formula & symmetry & theory & formation energy [eV atom⁻¹] & lab value \\
\hline
trigonal InSiSe$_{3}$ & P$\bar{3}$1m, No. 162 & vdW-DF-cx & -0.48 & - \\
tetragonal TlSe & - & r2SCAN+rVV10 & -0.37 & formation enthalpy = -61.1 kJ/mol (tetragonal, 298 K) \\
monoclinic ZnTiNb$_{2}$O$_{8}$ & P2, No. 3 & r2SCAN meta-GGA & -2.80 & - \\
rhombohedral ZrTa$_{3}$C$_{4}$ & R$\bar{3}$m, No. 166 & r2SCAN meta-GGA & -0.79 & - \\
monoclinic Hf$_{4}$C$_{3}$N & C2/m, No. 12 & r2SCAN meta-GGA & -1.35 & - \\
monoclinic Ca$_{2}$Ge$_{3}$O$_{8}$ & C2/m, No. 12 & HSE06 hybrid DFT & -2.23 & - \\
kotoite-type Co$_{3}$(BO$_{3}$)$_{2}$ & - & r2SCAN meta-GGA & -1.78 & - \\
tetragonal Sr$_{5}$Bi$_{3}$O & I4/mcm, No. 140 & r2SCAN+rVV10 & -1.56 & - \\